formula	system	functional	Ge–Se distance to the leaving group [angstrom]	absolute value of the imaginary frequency [cm⁻¹]
TS2 (GeH2(OH)-SeGeH3 + HF, Ge–Se cleavage, GeSe cluster model, aq.)	3 further explicit waters, etchant at 1 mol/L, associative path; at this point: Ge-Se breaks	B3LYP-D4/C-PCM	3.674	41